First-principles data

Calculations on In3P2As (Imm2) with DFT-PBEsol yield a speed of sound (shear waves, polycrystal) of 2.446 km s⁻¹ and a θD^el of 273.4 K.
With SCAN, we obtain for Ti2NbVO8 (C2/m) (remark: doubtful: it includes the strain energy of another functional's geometry) a formation energy from the elements of -3.08 eV per atom.
Calculations on Lu2ScZn9 (P-3m1) with RPBE yield a K0 of 75 GPa.
With DFT-PBE, we obtain for Cu2CdZnO4 (Cm) a largest on-site spin moment of 0.393 μB.
Calculations on HfMoN (P3m1) with DFT-PBEsol yield a formation energy from the elements of -0.90 eV per atom.
Calculations on Ru3Co2Ni (P4/mmm) with SevenNet-l3i5 (machine-learned potential) yield a lowest zone-center optical phonon frequency (negative if imaginary) of 114.8 cm⁻¹.
Calculations on Li7TaO6 (R3) (uniaxial ε_[0001] = -1.5%, ε⊥ = 0) with DFT (LDA) yield a calculated minimum vertical band gap of 4.743 eV.
With DFT-PBE, we obtain for ordered Ge1.5Si1.5N4 (Pm) (biaxially strained by +2.4% in the (100) plane) a longest Si–X distance (X = first-shell neighbor) of 1.817 Å and a (100) out-of-plane strain of -1.845 %.
With DFT-PBEsol, we obtain for Mo2Ga5 (P4/mbm) (+5.4% shear, axes [100] and [001]) a calculated bandgap energy of 0.00 eV.
Calculations on MgZnNF (P-6m2) (biaxially strained by -2% in the (0001) plane) with DFT-PBEsol yield a lattice constant a of 3.440 Å, a unit-cell parameter c of 4.508 Å, a ρ_calc of 4.410 g cm⁻³, an average nearest-neighbor distance of 1.986 Å, a minimum first-shell distance around Zn of 1.986 Å and a longest Zn–X distance (X = first-shell neighbor) of 2.254 Å.
With DFT-r2SCAN, we obtain for a sheet of PbHfNP (remark: doubtful) a work function of 4.71 eV.
Calculations on MgZn2In2O6 (R3m) (biaxially strained by +0.8% in the (0001) plane) with DFT-PBEsol yield a lattice constant a of 3.447 Å, a unit-cell parameter c of 41.35 Å, a ρ_calc of 5.627 g cm⁻³, an average nearest-neighbor distance of 2.004 Å, a minimum first-shell distance around Zn of 1.942 Å and a longest Zn–X distance (X = first-shell neighbor) of 2.064 Å.